At the r2SCAN+rVV10 level, a surface O atom (bonded to 2 Si; 1.8 Å below the surface's top heavy atom; one of 7 alike) of α-quartz SiO2(0001) with 9.7 F per nm² shows a d_min(O–Si) of 1.60 angstrom and a largest bonded O–Si distance of 1.61 angstrom.